surface reaction Ni(C₂H₅)Cl* + H* → NiCl* + C₂H₆* on the Al-terminated NiAl(100) surface by rev-vdW-DF2 → Ni-C distance in the transition state (breaking bond) 2.08 Å, C-H distance in the transition state (forming bond) 1.60 Å, magnitude of the transition state's imaginary frequency (rigid slab) 938 cm-1, net Bader charge on the adsorbate in the transition state -2.07 e, zero-point correction to the forward barrier 0.01 eV
Ni(CH₂CHCH₂)₂(a) → Ni(CH₂CHCH₂)(a) + CH₂CHCH₂(a) on Si-terminated NiSi₂(111) with 2.6 adsorbed N(CH₃)₂ per nm², slab area 1.15 × 10⁻¹⁴ cm² per cell by rev-vdW-DF2 → Ni-C distance in the transition state (breaking bond) 2.50 Å, magnitude of the transition state's imaginary frequency (rigid slab) 74 cm-1, net Bader charge on the adsorbate in the transition state -1.23 e, zero-point correction to the forward barrier 0.00 eV
the reaction Ni(cyclo[C(CHCH3)CHCHCHCH])(EtCp)* → Ni(EtCp)* + cyclo[C(CHCH3)CHCHCHCH]* on Al-terminated Ni2Al3(10-11) by rev-vdW-DF2 → Ni-C distance in the transition state (breaking bond) 2.40 Å, magnitude of the transition state's imaginary frequency (rigid slab) 81 cm-1, net Bader charge on the adsorbate in the transition state -3.70 e, zero-point correction to the forward barrier -0.02 eV